Calculated properties

gaseous Zr(OMe)4(PH3) (name: tetramethoxo(phosphine)zirconium) was studied in binary-encounter-Bethe (BEB) theory on Hartree-Fock orbitals with an ωB97M-V threshold (remark: not checked against measurements), where its total electron-impact ionization cross section at 70 eV equals 25.4 Å², its total electron-impact ionization cross section at 100 eV equals 25.3 Å², its total electron-impact ionization cross section at 200 eV equals 20.7 Å², its total electron-impact ionization cross section at 500 eV equals 12.4 Å² and its total electron-impact ionization cross section at 1000 eV equals 7.60 Å². Within r²SCAN with HSE06 band edges, silicon at an interstitial site in cubic ordered Ga₀.₈₇₅Al₀.₁₂₅As [F-43m, no. 216] (ordered alloy) (remark: a charge may not be stable; a lower state may be missing; the guest may have taken a host atom's site; spin-orbit coupling matters here, and is left out; an unsure finite-size correction) is found to have a (+4/+2) level relative to the valence band maximum of 0.00 eV and a (+4/+2) level's depth below the conduction band minimum of 1.48 eV. the gas-phase dissociative ionization e⁻ + In(NH2)(NHtBu)2 → In(NH2)(NHtBu)⁺ + NHtBu + 2 e⁻ was studied in PBE0-D3(BJ)//ωB97X-D3(BJ) (remark: not checked against measurements), where its minimum energy thermochemically required for the reaction at 0 K equals 8.87 eV. Within rev-vdW-DF2, NH3 adsorbed on Al-terminated NiAl(100) (remark: this method missed its lab check on binding energies) is found to have an adsorption Gibbs free energy ΔG_ads(T, p) at T = 200 °C and p = 10 Pa, harmonic approximation of -0.18 eV, an adsorption Gibbs free energy ΔG_ads(T, p) at T = 300 °C and p = 10 Pa, harmonic approximation of 0.04 eV and an adsorption Gibbs free energy ΔG_ads(T, p) at T = 400 °C and p = 10 Pa, harmonic approximation of 0.25 eV. Within r²SCAN on HSE06 geometries, Ir on Al's site in wurtzite AlN [P63mc] (charge +1, spin 1/2, about C1 symmetry, nucleus: N with 3 Al at 1.89 to 1.92 Å and 1 Ir at 1.98 Å, 1.98 Å from the atom with the most spin) (remark: in a test radical the isotropic part was over 25% off the all-electron value) is found to have a ¹⁴N isotropic hyperfine coupling constant of 4.49 MHz and an axial part b of the ¹⁴N hyperfine interaction (A∥ = a_iso + 2b) of 4.57 MHz. A Ti atom (in Cl3Ti; bonded to 3 Cl, and to O of the surface) of the adsorbed product of the step O-H* + TiCl4 → O-TiCl3* + HCl on Si0.5Ge0.5(100), with OH on each dimer's Si and H on its Ge, on alternate sides of the row (coverage 0.82 per nm²) was studied in PBEsol ΔSCF on r²SCAN+rVV10 geometries (remark: its lab check passed, but had no case like this; one random arrangement of the alloy; its calibration, in a metal, may not carry over; the product may have lower forms; less sure, as electrons probably drifted into a level that the hole pulls down; less sure for a transition metal in a compound), where its Ti 2p3/2 core ionization energy (relative to the vacuum level of the surface with no adsorbate, calibrated using one experimental peak) equals 461.00 eV. Within optB88-vdW//rev-vdW-DF2, N₂H₄ adsorbed on Ru(10-15) precovered with 0.6 cymene per nm² (1.69 nm² cell, cymene: p-cymene) (remark: the same calculation in rev-vdW-DF2 missed its lab check on clean surfaces; the search may have missed a lower arrangement of the layer; the clean surface's cell may differ in width) is found to have a coverage-induced change in adsorption energy from the clean surface (positive if weaker) of 0.12 eV. Within PBEsol on r²SCAN+rVV10 geometries, a Pca2_1 Hf₀.₅Zr₀.₅O₂ (011) slab in vacuum (8 cation layers) (pristine surfaces, applied biaxial strain +1.5%, c-axis polarization, Hf and Zr occupying alternate cation planes) (remark: not checked against measurements) is found to have an E_bulk(parent crystal, same strain) − E_bulk(monoclinic P21/c, unstrained) of 74.2 meV per cation.